{"formula": "α-quartz-type SiO2(10-10) with a vicinal silanol density of 7.6 per nm²", "case": "Cl atom (bonded to Hf; 2.3 Å above the adsorbate-free surface's top heavy atom; one of 3 alike) of intact adsorbed HfCl4, areal coverage of 0.76 per square nanometer", "xc": "HSE06 ΔSCF on r2SCAN+rVV10 geometries", "remark": "its lab check passed, but had no case like this", "Cl 2p3/2 BE (vs. E_vac of the adsorbate-free surface, one-point calibration to experiment) [eV]": 204.97}
{"formula": "bare (001) surface of C54-TiSi2", "case": "Cl atom (bonded to Mo, and to Ti of the surface; one of 4 alike) of intact adsorbed MoCl5, areal coverage of 0.64 per square nanometer", "xc": "r2SCAN ΔSCF on r2SCAN+rVV10 geometries", "remark": "its lab check passed, but had no case like this; the thin slab distorts; the surface is metastable, as it has a lower form; at best metastable, as a reacted form is lower", "Cl 2p3/2 binding energy (referenced to the Fermi level, calibrated to one measured line) [eV]": 198.55}
{"formula": "surface-hydroxylated anatase TiO2(001) (4.7 OH_t/nm²)", "case": "Cl atom (in Cl3Zr; bonded to Zr; accepting an H bond from O; one of 3 alike) of the adsorbed product of the step O-H* + ZrCl4 → O-ZrCl3* + HCl, areal coverage of 0.78 per square nanometer", "xc": "HSE06 ΔSCF on r2SCAN+rVV10 geometries", "remark": "its lab check passed, but had no case like this; the real surface's full reconstruction is left out; the product may have lower forms", "Cl 2p3/2 BE (vs. E_vac of the adsorbate-free surface, one-point calibration to experiment) [eV]": 204.18}
{"formula": "adsorbate-free W(110)", "case": "Cl atom (in Cl4W; bonded to W, and to W of the surface; one of 3 alike) of reacted WCl6 (split into Cl4W (on W) and 2 × Cl (on W)), areal coverage of 0.88 per square nanometer", "xc": "r2SCAN ΔSCF on r2SCAN+rVV10 geometries", "remark": "its lab check passed, but had no case like this; other products may be lower", "Cl 2p3/2 binding energy (referenced to the Fermi level, calibrated to one measured line) [eV]": 199.02}